First-principles data

Within LDA, the (100) surface of Na3Tl2Br5 in C2/m (18.9 Å film) is found to have a conduction band minimum below the vacuum level of 3.21 eV.